First-principles data

With r²SCAN+rVV10, we obtain for a single Ta adatom on monolayer WSe2 (remark: the adatom is metastable, as it's lower once it enters or rearranges the surface) a shortest interatomic distance to Se at the equilibrium adsorption site (lowest in energy) of 2.52 angstrom, a zad − z_top(clean) at the lowest-energy site of 1.60 angstrom, a Bader charge q in the most favorable site of 0.72 e and a magnitude of the Hirshfeld atomic spin population N↑ − N↓ of the adatom at the minimum-energy site of 3.02 μ_B.